DFT results

r2SCAN+rVV10 gives Li3Ag3PbBr8 (R-3m) an elastic shear modulus of 12 GPa and a Young's modulus of 33 GPa.
r2SCAN predicts that orthorhombic K2GaAlO4 (#61) has an elastic shear modulus of 38 GPa and a Young's modulus of 96 GPa.
r2SCAN predicts that tetragonal InSnTaO6 (#102) has an elastic shear modulus of 94 GPa and a Young's modulus of 245 GPa.
r2SCAN gives orthorhombic Sc4As3Se (#65) an elastic shear modulus of 63 GPa and a Young's modulus of 154 GPa.